Compound  Case  Theory  Shortest bond from adsorbate S to surface Cu [Å]  Largest change in S-C bond length on adsorption [Å]
thiophene adsorbed on bare Cu(111)  molecular adsorption, coverage 1.14 nm⁻²  r²SCAN+rVV10  2.42  0.022